Calculated properties

Hf(cyclo[CCHCHCHCH])(CH3)2Cp adsorbed on Hf/N-terminated HfN(100); rev-vdW-DF2; Bader charge on the adsorbate (net): -1.26 e; ΔWF on adsorption, 1.54 nm² per adsorbate: 0.24 eV; highest adsorbate normal-mode frequency (harmonic approximation): 3157 cm⁻¹
indium gallium oxide (amorphous, 1 In per 1 Ga), 12 O atoms (those within 4 Å of the defect) at an O vacancy (charge +2; the missing O was bonded to 1 In and 3 Ga; nearest metals Ga at 2.2 Å, Ga at 2.3 Å, Ga at 2.3 Å, In at 2.7 Å and Ga at 3.0 Å); r²SCAN (remark: not checked against measurements; a learned potential made the glass; without the cell's charged background, about 0.2 eV higher per unit of positive charge); initial-state ⟨E$_B$(defect) − E$_B$(no defect)⟩ for the O 1s level of the same atoms: 0.46 eV
β-gallium sesquioxide [C2/m], Sn-on-Ga substitution adjacent to a Zn-on-Ga substitution, charge 0, on the Ga site with 6 O at 1.94 to 2.07 Å, atom: Zn with 6 O at 1.99 to 2.27 Å, part of the defect; HSE06 ΔSCF on r²SCAN geometries (remark: such values missed their lab check, which had only other elements); Zn 2p core-level binding energy shift relative to substitutional Zn on the Ga site in charge state -1: 0.47 eV
fluorinated (-111) surface of monoclinic HfO$_2$ with 18.3 F atoms per nm², C atom (bonded to H and 3 F) of intact adsorbed CHF3, surface coverage 0.76 nm⁻²; r²SCAN ΔSCF on r²SCAN+rVV10 geometries (remark: its lab check passed, but had no case like this; the surface is metastable, as it has a lower form); C 1s binding energy (referenced to the vacuum level of the adsorbate-free surface, calibrated to one measured line): 298.79 eV
HCOOH* → CHOH* + O* step on Mo(110) with a PhCH3 precoverage of 1.1 nm⁻², lateral cell area: 1.75 nm²; optB88-vdW//rev-vdW-DF2 (remark: the same calculation in rev-vdW-DF2 missed its lab check on clean surfaces' barriers); activation energy (E$_a$) relative to the adsorbed reactant state: 0.47 eV; reverse barrier height, E$_b$,rev, from products at infinite separation on the surface: 1.45 eV
conversion of adsorbed Ru(acac)2(CO)$_2$ into adsorbed Ru(CH$_3$C(O)CHC(CH$_2$)O)(acac)(CO)$_2$ plus adsorbed H on Ru(0001) covered beforehand with 7.5 O per nm², 1.59 nm² cell, acac: acetylacetonate; r²SCAN+rVV10//rev-vdW-DF2 (remark: the same calculation in rev-vdW-DF2 missed its lab check on clean surfaces' barriers; any barrier to entering the layer is left out); transition-state level on the energy profile, with the gas-phase reactant as zero: -2.57 eV
theta-aluminum(III) oxide, Al vacancy adjacent to H at an interstitial site, defect charge -1, S = 1/2, Al position (4 × O, d$_{avg}$ = 1.77 Å), ~Cs point symmetry; PBEsol on HSE06 geometries; net unpaired spin on all aluminum atoms combined: -0.01 electrons; net unpaired spin on all hydrogen atoms combined: 0.00 electrons; net unpaired spin on all oxygen atoms combined: 1.01 electrons
an In dangling bond (backed by two P and one O) near the interface of Al2O3 on In-terminated InP(001), 0.4 Å into the InP from interface 2, the lower cation-terminated (001) face of InP against Al2O3, total charge 0, reaction: In• + HCl → In-Cl + H; LC-ωPBE (remark: one path at one site in one model; the dangling bond's spin starts on another atom; the released atom ends up bonded, not free; may include a change elsewhere in the stack; not checked against measurements); energy barrier from the initial state to the transition state: 0.19 eV; backward barrier: 1.87 eV; total-energy change from initial to final state: -1.68 eV
amorphous In-Ga-Zn oxide (In:Ga:Zn = 2:1:3), O atom (bonded to 2 In, 1 Ga and 1 Zn; to 2 In and 1 Zn without the defect; 2.82 Å from the defect) at interstitial H (charge -1; as a hydroxyl; nearest metals Zn at 2.3 Å, In at 2.5 Å, Zn at 2.6 Å, In at 2.8 Å and In at 2.8 Å); LAK on r²SCAN geometries (remark: such values missed their lab check; a learned potential made the glass; it may ionize in a larger cell; metals trap two of the electrons, and in HSE06 such forms are almost never as stable as charge +1); ¹⁷O quadrupolar coupling constant C_Q: -2.14 MHz
niobium(III) nitride (NbN) [P-6m2], Rh at an interstitial site; r²SCAN (remark: not checked against measurements); E$_{sol}$(Rh) vs. bulk Rh: 10.00 eV
4H-SiC [P63mc], interstitial Si, 4H polytype, charge +1, spin 1/2, about C1 symmetry, nucleus: C with 5 Si at 1.84 to 2.05 Å, 2.02 Å from the atom with the most spin; DD-PBE0 on HSE06 geometries (remark: this charge is never the stable one; probably depends on the cell's size; sensitive to the k-mesh); isotropic HFCC for ¹³C: 64.4 MHz; axial component b of the carbon-13 hyperfine tensor (A∥ = a + 2b): -0.74 MHz; Voronoi spin population of the atom: 0.016 electrons
reaction Sc(acac)3* + H* → Sc(acac)2* + Hacac* on Al/Sc-terminated Al3Sc(111) precovered with 6.9 H per nm², 2.03 nm² cell, Hacac: acetylacetone (enol), acac: acetylacetonate; rev-vdW-DF2 (remark: this method missed its lab check on clean surfaces' barriers; the saddle has no imaginary mode on a rigid slab; the layer rearranges into a higher form than its reference, and a lower one may exist; the search may have missed a lower arrangement of the layer; the barrier may be too low, as DFT didn't follow the whole path; DFT didn't follow the whole path); barrier height from the separately adsorbed reactants: 2.16 eV
SiO$_2$ on the polar planes of SiC (4H polytype, model 4), C atom (bonded to 1 H at 1.07 Å and 3 Si at 1.82 to 1.85 Å; bonded to the added H; 1.5 Å into the 4H-SiC from the interface at the Si face (0001) of 4H-SiC) at a regular C-C bond with added 2 H (charge 0; 0.6 Å into the 4H-SiC from the interface at the Si face (0001) of 4H-SiC) in a stack; HSE06 (remark: one small model of the interface; the named bond stays whole, and another breaks); ground-state intrinsic atomic orbital charge q$_{IAO}$ of C: -1.06 e
hydroxylated monoclinic ZrO$_2$ (001) slab, 7.5 bridging OH per nm², 1.9 OH per nm² replaced by Cl, reaction OH(surface) + 1/2 Cl2(g) → Cl(surface) + 1/2 O2(g) + 1/2 H2(g), A = 1.07 nm² per surface cell; HSE06//r²SCAN+rVV10 (remark: not checked against measurements); mean energy change of the reaction on going from zero to this coverage: 1.64 eV
the reaction W(CH3)Br4* → WBr4* + CH3* on W(110); harmonic transition-state theory on rev-vdW-DF2 (remark: this method missed its lab check on barriers; the saddle has no imaginary mode on a rigid slab; further bonds break past the saddle); log10 of the rate constant of the forward reaction in s⁻¹ at 200 °C: 12.2; log10 of the rate constant of the forward reaction in s⁻¹ at 300 °C: 12.2; log10 of the rate constant of the forward reaction in s⁻¹ at 400 °C: 12.2
reaction ZrCp2Cl2* + AlI3* → ZrCp2Cl* + AlClI3* on Al-terminated D023-ZrAl3(110); harmonic transition-state theory on optB88-vdW//rev-vdW-DF2 (remark: the same calculation in rev-vdW-DF2 missed its lab check on barriers; a lower minimum lies just before the saddle; only an estimate, as no saddle converged; further bonds break past the saddle); 200 °C forward rate constant per site at unit coverages, log10(k/s⁻¹): 7.8; 300 °C forward rate constant per site at unit coverages, log10(k/s⁻¹): 8.7; 400 °C forward rate constant per site at unit coverages, log10(k/s⁻¹): 9.2
silanol-terminated SiO$_2$ (α-cristobalite, (101) face) with 4.9 single ≡Si–OH sites per nm², C atom (bonded to H, O and 2 C) of intact adsorbed GaMe2(OiPr), surface coverage 0.61 nm⁻²; r²SCAN on r²SCAN+rVV10 geometries; Bader atomic charge q(C) in the electronic ground state: 0.52 e; C Bader charge (core-hole state, incl. hole charge): -0.58 e; change in adsorbate Bader electron population from the ground state to the core-hole state (overestimates electron transfer): 0.09
amorphous In-Zn oxide (In:Zn = 1:1), In atom (bonded to 5 O; 3.66 Å from the defect) at interstitial H (charge -1; as H on metal; nearest metals Zn at 1.7 Å, In at 1.9 Å, Zn at 2.9 Å, Zn at 3.3 Å and Zn at 3.4 Å); r²SCAN (remark: not checked against measurements; a learned potential made the glass; usually not the lowest form at this charge; includes a lasting rearrangement of the glass; without the cell's charged background, about 0.2 eV higher per unit of positive charge; with the core hole its sign may differ); initial-state In 1s core-level shift (CLS) from the mean In binding energy in the defect-free film: 0.09 eV; initial-state ΔBE(In 1s) vs. the same atom without the defect: 0.18 eV
amorphous In-Ga-Zn oxide (In:Ga:Zn = 3:2:1), O atom (bonded to 2 In and 1 Ga at 1.81 to 2.16 Å), defect-free, quenched sample 3; r²SCAN with semicore states (remark: such values missed their lab check; a learned potential made the glass); ¹⁷O quadrupolar coupling constant C_Q: 5.34 MHz
ZrCp(NMe2)3 adsorbed on bare GaAs(110), coverage 0.74 per nm², intact; RPBE-D3//r²SCAN+rVV10 (remark: the same calculation in r2SCAN+rVV10 missed its lab check); E$_{ad}$ (negative values indicate attraction to the surface): -1.17 eV
amorphous Ga-Zn oxide (Ga:Zn = 1:5), Zn atom (bonded to 4 O at 1.94 to 2.03 Å) (the lower in coupling of 2 such), defect-free, quenched sample 7; LAK on r²SCAN geometries (remark: such values missed their lab check; a learned potential made the glass); zinc-67 quadrupolar coupling C_Q: 16.3 MHz
pristine (110) surface of rutile TiO$_2$, ordered monolayer of the alcohol C12H26O (R-OH → RO* + H*, R = dodecyl, H* on a surface anion); BEEF-vdW on rev-vdW-DF2 geometries (remark: not checked against measurements; sensitive to the slab's thickness; a small difference, which magnifies errors; at one density or more, protons moved, so the layer isn't quite the equation's product); grafting energy per additional molecule between grafting densities of 2.61 and 3.49 nm⁻² (negative = favourable): -1.6 eV
sinoite (disilicon dinitride oxide), P-on-Si substitution, total spin moment of 1 μB in the -2 charge state and 0 μB in the -3 charge state, with a metastable structure in the -2 charge state; r²SCAN (remark: it has rearranged away from the named sites; one charge is never the lowest (negative U); such values missed their lab check); emission linewidth at 0 K for hole capture by the -3 charge state: 0.57 eV
the aqueous cleavage of the Hf-O bond of HfF3-OHf(OH)3 (a cluster model of HfO2) by H2O2 (keeping its O-O bond), 3 further explicit waters, etchant at 1 mol/L, a path on which the metal first binds the new group; ωB97M-V/SMD//B3LYP-D4 (remark: this method missed its lab check; includes the metal's uptake of water; the metal may hold too few waters; forms with a further bridge, which can be much lower, were left out); reactant complex (RC) electronic energy relative to infinitely separated reactants: -180.1 kJ mol⁻¹; electronic energy of transition state 1 (hafnium–oxygen bond formation) referenced to the infinitely separated reactants: -154.4 kJ mol⁻¹; ΔE$_{el}$(INT1, bond intact, new non-aqua ligand on the metal) vs. separated reactants: -194.5 kJ mol⁻¹; electronic energy ΔE of the second TS (transfer of H) measured from the separated reactants: -188.8 kJ mol⁻¹; E$_{el}$(INT2) − E$_{el}$(separated reactants) with the bond intact and a new non-H2O ligand on the metal: -215.6 kJ mol⁻¹; electronic energy of the hydrogen-transfer transition state (TS3) referenced to the infinitely separated reactants: -207.9 kJ mol⁻¹